Calculated properties

* Co4HfGe6(001) surface (space group I-42m, No. 121), t_film = 4.3 Å: DFT-HSE06 calculated band gap 0.00 eV
* Bi2Sb2SeTe5 (space group C2/m, No. 12), Pb at the Bi position (PbBi), 1 of 6 replaced: rev-vdW-DF2 (remark: doubtful: it includes the strain energy of another functional's geometry) substitution energy 0.16 eV
* TiW2Si2C5 (space group R3m, No. 160), In at the Si position (InSi) (site 2 of 2), 1 of 8 replaced: DFT-HSE06 density of states within about 0.4 eV of the Fermi level 0.243 states/eV per atom
* HfCaN2 (space group R-3m, No. 166), Mg at the Ca position (MgCa), 1 of 16 replaced: DFT-HSE06 substitution energy 0.90 eV